Q: What does r2SCAN meta-GGA give for AuAg$_{3}$Mg$_{4}$ (space group R$\bar{3}$m, No. 166)?
A: The ε$_{1}$ at 633 nm is -16 and the ε$_{2}$ at 633 nm is 22.

Task: estimate the r2SCAN meta-GGA result for Al$_{2}$Ac (space group P6/mmm, No. 191).
Answer: worst-axis resistivity scaling figure of merit ρ$_{0}$ × λ 24.9 ×10⁻¹⁶ Ω m²

Q: What does r2SCAN meta-GGA give for Zn$_{2}$AgCu$_{5}$ (space group Amm2, No. 38)?
A: The mean Cu Bader volume is 12.3 Å3, the mean Ag Bader volume is 15.7 Å3 and the mean Zn Bader volume is 12.0 Å3.

Task: estimate the r²SCAN+rVV10 result for SrYAuTe3 (space group P21/m).
Answer: shortest Au–Te distance 2.78 Å, shortest Y–Te distance 3.02 Å and shortest Sr–Te distance 3.32 Å

Task: estimate the r2SCAN meta-GGA result for Zn$_{2}$Cu$_{3}$ (space group Fdd2, No. 43).
Answer: stiffness matrix element C$_{44}$ 64.0 GPa, stiffness matrix element C$_{55}$ 44.1 GPa and stiffness matrix element C$_{66}$ 20.9 GPa

Q: What does r2SCAN meta-GGA give for Pb$_{4}$Tl$_{3}$ (space group I4/mmm, No. 139)?
A: The mean atomic volume is 30.9 Å3/atom.

Task: estimate the r2SCAN meta-GGA result for AlCr$_{2}$Ti$_{2}$C$_{3}$ MAX phase.
Answer: net spin moment 0.00 μ_B/atom

Task: estimate the HSE06 hybrid DFT result for SrSb2Te4 (space group Cmcm).
Answer: calculated E$_{gap}$ 0.51 eV

Q: What does r²SCAN+rVV10 give for dicesium hexachloroplutonate (space group Fm$\bar{3}$m, No. 225)?
A: The net spin moment is 0.00 μ_B/atom.

Task: estimate the r2SCAN meta-GGA result for Au$_{2}$Eu (space group Imma, No. 74).
Answer: Eu 5d orbital occupancy per atom 1.6, Eu 5d-band center vs. E$_{F}$ (occupied states) -3.31 eV, Eu 4f orbital occupancy per atom 6.9, Eu 4f-band center vs. E$_{F}$ (occupied states) -0.37 eV, Au 5d orbital occupancy per atom 9.7 and Au 5d-band center vs. E$_{F}$ (occupied states) -4.57 eV

Q: What does r2SCAN meta-GGA give for Au$_{5}$Ca$_{4}$Si$_{2}$ (space group P2/m, No. 10)?
A: The Si–Si nearest-neighbor distance is 2.30 Å, the shortest Au–Si distance is 2.48 Å, the Au–Au nearest-neighbor distance is 2.80 Å and the shortest Ca–Au distance is 3.05 Å.

Task: estimate the r2SCAN meta-GGA result for SnAu$_{2}$Ba$_{2}$As (space group P$\bar{6}$m2, No. 187).
Answer: Ba 5d projected DOS at the Fermi level (states/eV per Ba atom) 0.27, Au 5d projected DOS at the Fermi level (states/eV per Au atom) 0.10, Sn 5s projected DOS at the Fermi level (states/eV per Sn atom) 0.023, Sn 5p projected DOS at the Fermi level (states/eV per Sn atom) 1.20, As 4s projected DOS at the Fermi level (states/eV per As atom) 0.006 and As 4p projected DOS at the Fermi level (states/eV per As atom) 0.16

Task: estimate the r2SCAN meta-GGA result for ReMg$_{2}$LiH$_{6}$ (space group R$\bar{3}$m, No. 166).
Answer: mean atomic volume 9.7 Å3/atom

Q: What does r²SCAN+rVV10 give for C9H4BrN3S2 (space group P21/c)?
A: The S 3p orbital occupancy per atom is 3.4, the occupied S 3p band center relative to the valence band maximum is -4.06 eV, the Br 4p orbital occupancy per atom is 5.0 and the occupied Br 4p band center relative to the valence band maximum is -2.86 eV.

Q: What does r2SCAN meta-GGA give for SnHg$_{2}$SiP$_{4}$ (space group I$\bar{4}$, No. 82)?
A: The bulk elastic modulus is 74 GPa.

Task: estimate the r²SCAN+rVV10 result for C$_{12}$H$_{36}$GaI$_{3}$O$_{6}$S$_{6}$ (space group R$\bar{3}$, No. 148).
Answer: Ga 4s orbital occupancy per atom 0.5, occupied Ga 4s band center relative to the valence band maximum -8.97 eV, Ga 4p orbital occupancy per atom 0.8, occupied Ga 4p band center relative to the valence band maximum -7.01 eV, H 1s orbital occupancy per atom 0.6 and occupied H 1s band center relative to the valence band maximum -5.88 eV

Q: What does r2SCAN meta-GGA give for Mg4RhPt3 (space group I4/mmm) (remark: metallic, and in good metals electrons carry most of the heat)?
A: The ratio of bulk modulus to shear modulus is 2.34, the longitudinal sound velocity is 4.42 km s⁻¹, the transverse elastic wave velocity v$_{t}$ is 2.31 km s⁻¹, the average sound speed v$_{avg}$ is 2.58 km s⁻¹, the Debye temperature θ$_{D}$ is 311 K and the minimum lattice thermal conductivity is 0.82 W/m·K.

Task: estimate the r2SCAN meta-GGA result for AlZn$_{7}$ (space group P$\bar{6}$m2, No. 187).
Answer: unscreened Drude plasma energy 7.98 eV, lowest unscreened intraband plasma energy over electric-field directions 6.84 eV, lowest plasmon energy ħω_pl 12.91 eV, quasi-static Q$_{LSPR}$ (−ε$_{1}$/ε$_{2}$) at 633 nm 0.56, absorptance averaged over the solar spectrum in the opaque limit 22 % and visible light transmittance of a 10 nm film 5 %

Task: estimate the r²SCAN with spin–orbit coupling result for ScCuSb$_{2}$S$_{5}$ (space group Cmc2$_{1}$, No. 36).
Answer: energy separation of the spin-split valence bands 0.00 meV, spin-splitting coefficient α$_{VB}$ 0.11 eV Å, SOC-induced conduction-band spin splitting 0.00 meV and spin-splitting parameter α of the conduction band 0.23 eV Å

Task: estimate the r2SCAN meta-GGA result for Al$_{9}$Pd$_{2}$Ba (space group P6/mmm, No. 191).
Answer: spectral extent of optical hyperbolicity 0.00 eV and avg. Im ε$_{inter}$ for λ from 800 to 2500 nm 31

Q: What does r²SCAN+U give for Co$_{2}$NiMgO$_{6}$ (space group P$\bar{1}$, No. 2)?
A: The bulk elastic modulus is 109 GPa.

Task: estimate the r2SCAN meta-GGA result for YCa$_{2}$SrS$_{4}$ (space group P2/m, No. 10).
Answer: ε$_{1}$ at 633 nm 1.9 and ε$_{2}$ at 633 nm 0.58

Q: What does r²SCAN+rVV10 give for Rb$_{6}$I$_{2}$BrCl$_{2}$ (space group C2/m, No. 12)?
A: The I 5p projected DOS at the Fermi level (states/eV per I atom) is 0.011, the Br 4p projected DOS at the Fermi level (states/eV per Br atom) is 0.006 and the Cl 3p projected DOS at the Fermi level (states/eV per Cl atom) is 0.004.

Task: estimate the r²SCAN+rVV10 result for Nb$_{2}$Ra$_{3}$S$_{7}$ (space group I4/mmm, No. 139).
Answer: ε$_{1}$ at 633 nm 7.0 and ε$_{2}$ at 633 nm 2.7

Task: estimate the r2SCAN meta-GGA result for AgPd$_{5}$Mg$_{2}$ (space group Pbam, No. 55).
Answer: interband contribution to ε$_{2}$ at 3 eV 11 and interband contribution to ε$_{2}$ at 5 eV 4.3

Task: estimate the r2SCAN meta-GGA result for Nb$_{2}$Ge (space group I4/mmm, No. 139).
Answer: avg. Bader charge (Nb) 0.69 e and avg. Bader charge (Ge) -1.39 e

Task: estimate the r²SCAN+rVV10 result for anti-ReO3-type sodium nitride.
Answer: ε$_{1}$ at 633 nm 2.6 and ε$_{2}$ at 633 nm 3.8

Q: What does r2SCAN meta-GGA give for Hg$_{3}$Tb (space group P6$_{3}$/mmc, No. 194)?
A: The ΔE$_{f}$ is -0.44 eV atom⁻¹.

Q: What does r2SCAN meta-GGA give for TiScNa$_{2}$S$_{4}$ (space group P2/m, No. 10)?
A: The m$_{e}$* at 19° from a is 0.69 m₀, the electron effective mass at 19° from the normal to the ab plane is 1.4 m₀ and the conduction-band effective mass along b is 1.9 m₀.

Task: estimate the r2SCAN meta-GGA result for InAu$_{5}$ (space group Cmmm, No. 65).
Answer: stiffness matrix element C$_{44}$ 31.0 GPa, stiffness matrix element C$_{55}$ 20.6 GPa and stiffness matrix element C$_{66}$ 19.4 GPa

Q: What does r2SCAN meta-GGA give for InCdAu$_{4}$Y$_{2}$ (space group P4/mmm, No. 123)?
A: The DOS at E$_{F}$ with SOC is 0.41 per eV per atom.

Q: What does r2SCAN meta-GGA give for ordered Sr$_{0.8}$Ca$_{0.2}$Au (space group P4/mmm, No. 123)?
A: The calculated E$_{gap}$ is 0.00 eV.